Compound, Symmetry, Functional, d_min(Ti–any atom) [Å]
α-OTi, "C2/m, #12", PBEsol, 1.973